Ir7Ni in Fm-3m, Ru_Ir center (next to 12 Ir), 1 in 28 | PBEsol | DOS within ~0.4 eV of EF 1.115 states/eV per atom | spin polarisation in the vicinity of the Fermi level 0.67 % | net spin magnetic moment per cell 8.231 μB | maximum local spin moment 0.878 μB
Mg2Rh3In in Cmmm | r2SCAN | DOS within ~0.4 eV of EF 0.451 states/eV per atom
PtNi3 in R-3m, (11-20) surface, 3.9 Å film | PBEsol | DOS within ~0.2 eV of EF 1.812 states/eV per atom | spin polarisation in the vicinity of the Fermi level -71.71 % | maximum local spin moment 0.871 μB
ordered In0.375Ga0.25Al0.375As in Cm, Ge_Al center (site 1 of 3), 1 in 9 | SCAN+rVV10 | computed largest Eg near the Fermi energy 0.515 eV | computed E_LUMO − E_HOMO 0.000 eV
hexagonal La2O3 in P-3m1, S substituting for O (6-fold site), 1 in 18 | r2SCAN | energy of substitution 1.89 eV
(100) Ga8Al3 surface in C2/m, 4.3 Å film | HSE06 (remark: doubtful) | work function φ 4.46 eV
(101) Ta3WMn2 surface in P4/mmm, 11.7 Å film | HSE06 | computed band gap 0.00 eV
PdAgO3 in Cmmm, C substituting for O (3-fold site), 1 in 18 | LDA | DOS within ~0.4 eV of EF 0.376 states/eV per atom
Y5Bi4S in I4/m | r2SCAN | volume 29.5 Å^3/atom
CaPd4In2, (100) surface slab, about 8 Å thick (on the ordered crystal's own axes), with Pb for the outermost In | LDA (remark: doubtful) | DOS within ~0.2 eV of EF 0.569 states/eV per atom
TiTaCoRuAl4 in Pmm2 | PBEsol+DMFT | highest long-lived on-site d-electron moment in the paramagnetic (PM) phase 0.156 μB | largest equal-time local magnetic moment of any d shell 1.618 μB | quasiparticle mass renormalisation 1.140
Ti2FeIn in P4/mmm | LDA (remark: doubtful: it includes the strain energy of another functional's geometry) | formation energy from the elements -0.32 eV per atom
BaCa2MgSi2O8 in P-3, S_O center (4-fold site), 4.17% S | evGW0@PBEsol | computed largest Eg near the Fermi energy 6.810 eV | computed E_LUMO − E_HOMO 6.810 eV
MgHg3Zn2Te6 in P3m1, neutral Hg interstitial, 36-atom cell, from the pure elements | LDA (remark: doubtful: it includes the strain energy of another functional's geometry) | defect formation energy 1.19 eV
Pb2Sn2SeTe3 in C2/m, (010) surface, 4.4 Å film | HSE06 | computed minimum direct band gap 1.496 eV
Cu2HfSe3 in P2_1/m, ultrathin sheet, 1 layer | vdW-DF-C09 (remark: doubtful: it includes the strain energy of another functional's geometry) | formation energy from the elements -0.57 eV per atom